r2SCAN run on CsKVF7 [Pmmn], metal: Li, role: cathode finished: mean voltage with Li down to 1.5 V = 3.25 V, capacity for Li down to 1.5 V = 226 mAh/g, change of volume with Li down to 1.5 V = 0.0 %